{"formula": "Ti5CoSb2", "sg": "I4/mcm", "case": "+3% biaxial strain in the (100) plane, other dimensions held", "xc": "DFT (PBE)", "average nearest-neighbour interatomic distance [Å]": 2.644, "shortest bond length from Co to its first coordination sphere [Å]": 2.592, "d_max from Co to its first coordination shell [Å]": 2.609}
{"formula": "GeSi6C7", "sg": "R3m", "case": "at 6 GPa", "xc": "rev-vdW-DF2", "calculated energy gap [eV]": 0.00}
{"formula": "TiVSnS6", "case": "2D form", "xc": "DFT (PBE)", "average DOS within approximately ±0.2 eV of the Fermi level [states/eV per atom]": 0.456}
{"formula": "Zr2InBiTe2", "sg": "P-4m2", "xc": "MACE-MPA-0 (machine-learned potential)", "volume per atom [Å³/atom]": 25.3}
{"formula": "ordered InGa0.5Al0.5O3", "sg": "R3", "xc": "MACE-MPA-0 (machine-learned potential)", "Hill-averaged shear modulus GH [GPa]": 81.03, "VRH-averaged elastic modulus E [GPa]": 211.3, "elastic stiffness c11 [GPa]": 309.4, "elastic stiffness c12 [GPa]": 138.9, "elastic stiffness c13 [GPa]": 107.4, "elastic stiffness c33 [GPa]": 293.8}
{"formula": "LaYSc2O6", "sg": "P-3m1", "case": "-0.5% biaxial strain in the (0001) plane", "xc": "DFT (r2SCAN)", "strain energy Es [meV per atom]": 0.657, "mean in-plane normal stress in the tension-positive convention [GPa]": -1.272}
{"formula": "PbMg3S2Se2", "sg": "Cmmm", "xc": "AM05", "volume per atom [Å³/atom]": 21.7}
{"formula": "Ba4HfSnZr2O12", "sg": "P4/mmm", "xc": "DFT-LDA", "remark": "doubtful: it includes the strain energy of another functional's geometry", "ΔEf [eV atom⁻¹]": -3.55}